{"formula": "reaction Ni(dmap)2* → Ni(CH3N(CH3)CH2C(CH3)O)(dmap)* + H* on Ni/Si-terminated NiSi(111)", "case": "dmap: 1-dimethylamino-2-propoxide", "xc": "RPBE//rev-vdW-DF2", "remark": "this method puts whole depositions too far uphill", "ΔE_rxn (species adsorbed separately) [eV]": 1.00}
{"formula": "the reaction SiCl2N(CH3)2* → N(CH3)2* + SiCl2* on Si/Ti-terminated Ti5Si3(0001)", "xc": "optB88-vdW//rev-vdW-DF2", "remark": "not checked against measurements; the program warned about an electronic state", "ΔE_rxn (species adsorbed separately) [eV]": -0.18}